DFT results

## Ga$_{4}$BPAs$_{4}$ in Imm2
r2SCAN results
formation energy from the elements: -0.28 eV atom⁻¹

## TiFeAs in P$\bar{6}$2m
r2SCAN results
remark: doubtful: a missing or small moment may come from starting with too little spin, or none
formation energy from the elements: -0.56 eV atom⁻¹

## SrNiRuSn$_{2}$ in P4/nmm
r2SCAN results
formation energy from the elements: -0.30 eV atom⁻¹

## CoNi$_{4}$Ru$_{2}$Si$_{4}$ in P3m1
PBEsol results
formation energy from the elements: -0.42 eV atom⁻¹

## Co$_{2}$NiCu in P4mm
PBEsol results
formation energy from the elements: 0.06 eV atom⁻¹

## Y$_{4}$SnPTe$_{2}$ in Imma
LDA results
remark: doubtful: it includes the strain energy of another functional's geometry
formation energy from the elements: -1.28 eV atom⁻¹

## Mn$_{2}$Fe$_{3}$Pt$_{2}$Ni in Pmm2
HSE06 results
remark: not the ground state; doubtful: it relaxed to a cell whose proportions differ from the given one's by over 8%
formation energy from the elements: -0.42 eV atom⁻¹

## MnCu4Sn in R3m
BEEF-vdW results
remark: doubtful: it includes the strain energy of another functional's geometry
formation energy from the elements: 0.06 eV atom⁻¹

## ZnGa$_{2}$SiO$_{6}$ in P$\bar{6}$m2
PBEsol results
remark: doubtful: it includes the strain energy of another functional's geometry
formation energy from the elements: -1.80 eV atom⁻¹

## CoGe in F$\bar{4}$3m
RPA@r2SCAN results
formation energy from the elements: 0.69 eV atom⁻¹

## RbPrCdSe$_{3}$ in Cmcm
MACE-MPA-0 (machine-learned potential) results
formation energy from the elements: -1.36 eV atom⁻¹

## Ta$_{3}$In$_{2}$S$_{6}$ in R32
PET-MAD-S 1.6 (machine-learned potential) results
formation energy from the elements: -1.09 eV atom⁻¹

## LaMn12 in I4/mmm
r2SCAN results
remark: doubtful
formation energy from the elements: 0.05 eV atom⁻¹

## ScHf$_{3}$C$_{2}$S$_{2}$ in P3m1
WC results
remark: doubtful: it includes the strain energy of another functional's geometry
formation energy from the elements: -1.45 eV atom⁻¹

## TiC in P6$_{3}$/mmc
MS-B86bl results
formation energy from the elements: -0.47 eV atom⁻¹
measured: TiC (Fm-3m): formation enthalpy -43.85 kcal/mol (298 K)

## Zr4FeNi in I422
mBEEF results
formation energy from the elements: -0.21 eV atom⁻¹